[rev-vdW-DF2] Sn4PtS10 (space group P-3m1), constrained to the Sn4PtSe10 lattice: nearest-neighbor distance averaged over all atoms = 2.614 Å, average distance from the S site to its 3 nearest neighbors = 2.614 Å
[PBE] GeSi2O6 (space group C2), under biaxial strain of -2.25% in the (100) plane, other dimensions fixed: nearest-neighbor distance averaged over all atoms = 1.653 Å, min. Si–1NN distance = 1.636 Å, distance from Si to its farthest first-shell neighbor = 1.645 Å
[PBEsol] SiGe (space group P63/mmc), on the lattice of SiSn: nearest-neighbor distance averaged over all atoms = 2.808 Å, average distance from the Ge site to its 6 nearest neighbors = 2.808 Å
[PBEsol] GeSi6 (space group R3m), under biaxial strain of +2% in the (0001) plane, other dimensions fixed: nearest-neighbor distance averaged over all atoms = 2.378 Å, min. Ge–1NN distance = 2.415 Å, distance from Ge to its farthest first-shell neighbor = 2.418 Å
[PBEsol] Mg2Cd2S3Se (space group P3m1), constrained to the Mg2Zn2S3Se lattice: nearest-neighbor distance averaged over all atoms = 2.397 Å, average distance from the Cd site to its 4 nearest neighbors = 2.460 Å
[PBE] ordered Sn0.25Si0.75S2 (space group C2), +5.4% shear deformation between [010] and [001]: nearest-neighbor distance averaged over all atoms = 2.172 Å, min. Si–1NN distance = 2.134 Å, distance from Si to its farthest first-shell neighbor = 2.172 Å
[PBEsol] YGaAl2N4 (space group P2/m), on the lattice of YScAl2N4: nearest-neighbor distance averaged over all atoms = 2.122 Å, average distance from the Ga site to its 6 nearest neighbors = 2.232 Å
[r²SCAN] CdSnHg2Se4 (space group Pmmm), on the lattice of CdSnHg2S4: nearest-neighbor distance averaged over all atoms = 2.767 Å, average distance from the Se site to its 6 nearest neighbors = 2.785 Å
[PBE] MgTiO3 (space group C2/m), under biaxial strain of +3% in the (001) plane, other dimensions fixed: nearest-neighbor distance averaged over all atoms = 1.929 Å, min. Mg–1NN distance = 1.975 Å, distance from Mg to its farthest first-shell neighbor = 2.034 Å
[PBE] In5AlN3As3 (space group Cm), +2.25% [010] uniaxial strain, lateral dimensions fixed: nearest-neighbor distance averaged over all atoms = 2.242 Å, min. Al–1NN distance = 1.905 Å, distance from Al to its farthest first-shell neighbor = 1.936 Å
[r²SCAN] ordered W0.25Mo0.75C (space group P63/mmc), under biaxial strain of +2.4% in the (0001) plane, other dimensions fixed: nearest-neighbor distance averaged over all atoms = 2.233 Å, min. W–1NN distance = 2.228 Å, distance from W to its farthest first-shell neighbor = 2.228 Å
[PBEsol] ordered PdGe0.5Si0.5 (space group Pmn21), under biaxial strain of -3% in the (010) plane, other dimensions fixed: nearest-neighbor distance averaged over all atoms = 2.442 Å, min. Si–1NN distance = 2.404 Å, distance from Si to its farthest first-shell neighbor = 2.796 Å
[PBEsol] hcp Ru (space group P63/mmc), under biaxial strain of -3.6% in the (11-20) plane, other dimensions fixed: nearest-neighbor distance averaged over all atoms = 2.544 Å, min. Ru–1NN distance = 2.544 Å, distance from Ru to its farthest first-shell neighbor = 2.692 Å
[PBEsol] Ag2NiSn (space group F-43m), -1.5% [001] uniaxial strain, lateral dimensions fixed: nearest-neighbor distance averaged over all atoms = 2.739 Å, min. Sn–1NN distance = 2.739 Å, distance from Sn to its farthest first-shell neighbor = 2.739 Å
[PBEsol] ordered In0.75Ga0.25As (space group P3m1), constrained to the In3GaP4 lattice: nearest-neighbor distance averaged over all atoms = 2.477 Å, average distance from the As site to its 4 nearest neighbors = 2.501 Å
[PBEsol] Fe2InO4 (space group R-3m), under biaxial strain of +3% in the (0001) plane, other dimensions fixed: nearest-neighbor distance averaged over all atoms = 2.042 Å, min. Fe–1NN distance = 2.005 Å, distance from Fe to its farthest first-shell neighbor = 2.165 Å